First-principles data

crystal, symmetry, system, theory, surface energy σ [J/m2]
Ca2V2O7(001), P-1, differently terminated, DFT (r2SCAN), 0.6